1. KBa2SbO in P4/mmm, #123: PBEsol (remark: without LO-TO splitting) ω_max(Γ) 284 cm⁻¹
2. NiAs-type PtSn in P63/mmc, #194, +1.6% biaxial strain in the (11-20) plane, other dimensions held: PET-OMAD-S (machine-learned potential) lowest optical phonon frequency at Γ (imaginary shown as negative) 72.37 cm⁻¹
3. Pb4SnSe2Te3 in R3m, #160, -1.5% biaxial strain in the (0001) plane: r2SCAN ΔE vs. the undeformed cell 3.372 meV atom⁻¹, mean in-plane normal stress in the tension-positive convention -1.115 GPa
4. Ti3Co2Ir3 in P-62m, #189: MS-PBEl N(E) within ~0.2 eV of E_F 0.895 states/eV per atom
5. Pt2GeO6 in C2/m, #12: rVV10 (remark: doubtful) hole effective mass (harmonic mean over directions) 2.107 mₑ
6. In2GaN2As in P3m1, #156: LDA lowest optical phonon frequency at Γ (imaginary shown as negative) 56.66 cm⁻¹
7. TiVIr2O8 in Immm, #71: PBEsol B_0 270 GPa
8. ordered Mg0.4Zn0.6Se in R3m, #160: PET-MAD-S 1.6 (machine-learned potential) (remark: without LO-TO splitting) ω_max(Γ) 334 cm⁻¹